Computed values

Calculations on a La–La defect pair (La(Hf)–La(Hf)) in HfO2 (Pca21) (charge -1, spin 1/2, about C1 symmetry, nucleus: O with 3 Hf at 2.13 to 2.23 Å and 1 O at 2.25 Å, with the most spin) with r²SCAN on HSE06 geometries (remark: this charge is never the stable one; the defect's images may have set the spin's place; the electron may be partly the host's own) yield a ¹⁷O quadrupolar coupling constant C_Q of -7.09 MHz and a spin-up minus spin-down electron count in the atom's Voronoi cell of 0.494 electrons.